Compound	Space group	Case	Theory	Remark	Result
bare Si(100), with buckled dimers (p(2×2))	-	band of the N-C stretch of CH3 bonded to N (mixed with the C-C stretch of CH3 bonded to C; the lower in wavenumber of 2 such; 3 modes per cell) at the reacting site after the step Hf(NEtMe)4 → Hf(NEtMe)3* + NEtMe*, 1.2 nm² cell	rev-vdW-DF2	the product may have lower forms	harmonic wavenumber (intensity-weighted mean) 972 cm-1
α-Al₂O₃	-	Si_Al–Si_Al pair, charge -2, C3 symmetry, local vibrational mode: the 2nd highest of 2	r2SCAN	its lab check passed, but had no case like this; may lie within the host's longitudinal optical band	harmonic wavenumber 925 cm-1; harmonic wavenumber (³⁰Si in place of ²⁸Si at the defect's Si) 920 cm-1
(101̄0) surface of AlN with one NH₂ group bonded to each outermost aluminum and one hydrogen atom to each outermost nitrogen	-	band of the wag of NH2 bonded to Al (mixed with the rock of NH2 bonded to Al; the higher in wavenumber of 2 such; 3 modes per cell) at the reacting site after the step N-H* + MoO2Cl2 → N-MoO2Cl* + HCl, lateral cell size 0.9 nm²	r2SCAN+rVV10	the product may have lower forms	harmonic wavenumber (intensity-weighted mean) 674 cm-1; harmonic wavenumber with D in place of H 517 cm-1
zinc-blende InP	F-43m	Mg on In's site next to P on In's site, charge -1, C1 symmetry, local vibrational mode: the highest of 14 found about its light atoms	HSE06 at r2SCAN's lattice	further local modes may be missing	harmonic wavenumber (64-site cell, one k-point) 430 cm-1
β-Si₃N₄(0001) with 6.0 NH₂/nm² and 6.0 NH/nm²	-	band of the scissor of NH2 bonded to Si (the higher in wavenumber of 2 such; one mode per cell) at the reacting site after the step N-H* + N-Hf(NH2)3* → (N)2Hf(NH2)2* + NH3 (earlier: HfCl4 binds at N-H and loses Cl as HCl, then NH3 replaces the grafted group's Cl with NH2, releasing HCl (three times)), lateral cell size 1.5 nm²	r2SCAN+rVV10	such values missed their lab check in r2SCAN+rVV10; the product may have lower forms	harmonic wavenumber 1614 cm-1; harmonic wavenumber with D in place of H 1199 cm-1
α-cristobalite SiO₂(101) with a single-silanol density of 4.9 nm⁻²	-	band of the O-H stretch of OH bonded to Si (2 modes per cell) at the reacting site after the step La-O-H* + HfCl4 → La-O-HfCl3* + HCl (earlier: LaCp3 binds at O-H and loses Cp as CpH, then H2O replaces the grafted group's Cp with OH, releasing CpH (twice)), lateral cell size 1.6 nm²	rev-vdW-DF2	such values missed their lab check in r2SCAN+rVV10; the product may have lower forms	harmonic wavenumber (intensity-weighted mean) 3671 cm-1
hydroxylated monoclinic HfO2(001), with 7.6 bridging OH per nm²	-	band of the Hf-O stretch of OH bonded to three Hf (mixed with the symmetric Hf-O stretch of OH bonded to two Hf; the higher in wavenumber of 2 such; one mode per cell) at the reacting site before the step O-H* + O-HfCl3* → (O)2HfCl2* + HCl (earlier: HfCl4 binds at O-H and loses Cl as HCl; one surface proton had also moved), 1.1 nm² cell	PBEsol	such values missed their lab check in r2SCAN+rVV10; less sure, as it couples to atoms that were held	harmonic wavenumber 493 cm-1
rutile GeO₂	P4₂/mnm, tetragonal	Hᵢ–N_O pair, charge +1, Cs symmetry, local vibrational mode: the highest of 3, mainly a stretch of O-H	PBEsol at r2SCAN's lattice	rough, as the stretch pulls hard on its neighbours	harmonic wavenumber 2989 cm-1
uncovered (111) face of iridium	-	band of the symmetric Ir-N stretch of NH2 bonded to two Ir (2 modes per cell) at the reacting site after the step N2H4 → NH2* + NH2* (N2H4 dissociates at its N-N bond), lateral cell size 1.0 nm²	PBEsol	such values missed their lab check in r2SCAN+rVV10; the product may have lower forms	harmonic wavenumber (intensity-weighted mean) 551 cm-1
monoclinic ZrO2	P21/c	Al on Zr's site next to Si on Zr's site, charge -1, C1 symmetry, local vibrational mode: the 3rd highest of 3	r2SCAN	its lab check passed, but had no case like this; may lie within the host's longitudinal optical band	harmonic wavenumber 853 cm-1; harmonic wavenumber (72-site cell, one k-point) 858 cm-1; harmonic wavenumber (³⁰Si in place of ²⁸Si at the defect's Si) 847 cm-1
beta-Ga₂O₃	C2/m, monoclinic	Si_Ga–Ca_Ga pair, charge 0, at a 6-fold site of Ga and a 4-fold site of Ga, C1 symmetry, local vibrational mode: the highest of 4, mainly a stretch of O-Si	PBEsol at r2SCAN's lattice	its lab check passed, but had no case like this	harmonic wavenumber 958 cm-1
uncovered (111) face of rhodium	-	band of the up-and-down vibration of H bonded to three Rh (2 modes per cell) at the reacting site after the step H2 → H* + H* (H2 dissociates at a bond to H), lateral cell size 1.0 nm²	rev-vdW-DF2	such values missed their lab check in r2SCAN+rVV10; the product may have lower forms	harmonic wavenumber (intensity-weighted mean) 1113 cm-1